Simulation summary

The band of the Si-H stretch of SiH bonded to Ge and two Si (one mode per cell) at the reacting site before the step Cl* + H* → HCl(g) (at two bonded surface atoms (Si-Cl and Ge-H)) on Si(110) covered with hydrogen except at the reacting site (computational cell 1.3 nm² in area) was studied in DFT-PBEsol, where its mean internuclear distance r of the bonds taking part in the stretch equals 1.507 Å.

The band of the Si-O stretch of OH bonded to Si (mixed with the motion of the slab's own bonds; the lower in wavenumber of 2 such; one mode per cell) at the reacting site before the step O-H* + O-SiH3* → (O)2SiH2* + H2 (earlier: SiH3(NiPr2) binds at O-H and loses NiPr2 as HNiPr2) on amorphous SiO2 surface carrying 4.1 × 10¹⁴ OH/cm² (computational cell 1.5 nm² in area) was studied in rev-vdW-DF2 (remark: one small patch, and a learned potential made the glass), where its mean internuclear distance r of the bonds taking part in the stretch equals 1.642 Å.